DFT results

- Zr5GaSn2 in C2/c, neutral Zr vacancy (6-fold site), 32-atom cell: r2SCAN+SOC DOS near EF (about ±0.4 eV) 0.957 states/eV per atom
- tetragonal FePd5Au2 in I4/mmm, Mn_{Fe} center, 1 in every 4 substituted: HSE06 hybrid DFT DOS near EF (about ±0.4 eV) 0.441 states/eV per atom, largest local magnetic moment (spin contribution) 4.590 μB
- AuCu I, Ca_{Cu} center, 1 in every 16 substituted: vdW-DF3-opt1 DOS near EF (about ±0.4 eV) 0.314 states/eV per atom
- tetragonal VPd5Au2 in I4/mmm: GGA-PBEsol (remark: doubtful: it relaxed to a cell whose proportions differ from the given one's by over 8%) DOS near EF (about ±0.4 eV) 0.894 states/eV per atom